DFT results

formula	case	theory	remark	result
amorphous HfO2 with 6.7 OH per nm²	reaction O-H* + HfCl4 → O-HfCl3* + HCl at a full inhibitor layer of imidazole (bound by imidazole + OH* → C3H3N2* + H2O; 3.3 per nm²), 1.19 nm² cell, gas at 10 Pa	transition-state theory on ωB97M-V//r²SCAN+rVV10	not checked against measurements; an unconfirmed saddle; one patch of a glass that a learned potential made; with estimated vibrations	Arrhenius activation energy of the reaction from the adsorbed state (250 °C) 1.12 eV; log10 of the rate constant of the reaction from the adsorbed state in s⁻¹ (250 °C) 2.4; log10 of the reverse rate constant in s⁻¹ (250 °C) 10.4
amorphous SiO2 with 4.1 OH per nm²	reaction O-[C3H9Si]* + AlH3(NMe3) → O-AlH2(NMe3)* + [C3H9Si]H (AlH3(NMe3) = trihydrido(trimethylamine)aluminium) at a full inhibitor layer of (dimethylamino)trimethylsilane (bound by SiMe3(NMe2) + H* → SiC3H9* + C2H7N; 2.8 per nm²), less one molecule per cell,, 1.45 nm² cell, gas at 10 Pa	transition-state theory on r²SCAN+rVV10	not checked against measurements; from a constrained structure, not a true saddle; one patch of a glass that a learned potential made; the slab has a lower form; with estimated vibrations	log10 of the prefactor of the reaction from the adsorbed state in s⁻¹ (250 °C) 11.3; log10 of the rate constant of the reaction from the adsorbed state in s⁻¹ (250 °C) 2.2
(110) face of tungsten with a half monolayer of atomic oxygen adsorbed in threefold hollow positions (2×1 periodicity)	tricarbonyl(trimethylenemethane)ruthenium adsorbed on a full inhibitor layer of (dimethylamino)trimethylsilane (bound by SiMe3(NMe2) → SiC3H9* + C2H6N*; 1.2 per nm²), 1.70 nm² periodic slab, gas held at 10 Pa	transition-state theory on r²SCAN+rVV10	not checked against measurements; the inhibitors move aside, over an unknown barrier; with estimated vibrations	log10 of the equilibrium fractional coverage by the intact molecule, ignoring reactions (250 °C) -7.1
bare Ru(0001)	reaction [C2H3O2]* + CoCp(CO)2 → [C2H3O2]Co(C5H5)(CO)* + CO (CoCp(CO)2 = dicarbonyl(cyclopentadienyl)cobalt) at a full inhibitor layer of acetic acid (bound by AcOH → C2H3O2* + ½ H2; 7.6 per nm²), 1.57 nm² cell, gas at 10 Pa	transition-state theory on r²SCAN+rVV10	not checked against measurements; its electronic state is in doubt; with estimated vibrations	Arrhenius activation energy of the reaction from the adsorbed state (250 °C) 2.37 eV; log10 of the prefactor of the reaction from the adsorbed state in s⁻¹ (250 °C) 11.6; log10 of the rate constant of the reaction from the adsorbed state in s⁻¹ (250 °C) -11.2; log10 of the reverse rate constant in s⁻¹ (250 °C) 10.3; log10 of the reaction probability per collision (250 °C) -24.9
pristine (100) surface of TiN	reaction [C4H7O]* + HfCl4 → Cl* + [C4H7O]HfCl3* at a full inhibitor layer of butanal (bound by butanal → C4H7O* + ½ H2; 5.6 per nm²), less one molecule per cell,, 1.78 nm² periodic slab, gas held at 10 Pa	transition-state theory on rev-vdW-DF2//r²SCAN+rVV10	not checked against measurements; from a constrained structure, not a true saddle; the rate leaves out the wait in a deeper state, so may be far too fast; the top may be a constrained point on the way into the layer; the top of the way in, as none of the reaction's own was located; with estimated vibrations	Arrhenius activation energy of the reaction from the adsorbed state (250 °C) 0.23 eV; log10 of the reaction probability per collision (250 °C) -5.2
bare copper(111)	reaction Ru(PhEt)(Et-chd) → Ru(PhEt)* + Et-chd* (Ru(PhEt)(Et-chd) = (1-ethyl-1,4-cyclohexadiene)(ethylbenzene)ruthenium) at a full inhibitor layer of butanethiol (bound by BuSH → C4H9S* + ½ H2; 6.1 per nm²), less one molecule per cell,, 1.48 nm² periodic slab, gas held at 10 Pa	transition-state theory on rev-vdW-DF2//r²SCAN+rVV10	not checked against measurements; a surface atom is drawn up, over an unknown barrier; from a constrained structure, not a true saddle; its electronic state is in doubt; the inhibitors move aside, over an unknown barrier; with estimated vibrations	log10 of the rate constant of the reaction from the adsorbed state in s⁻¹ (250 °C) -22.8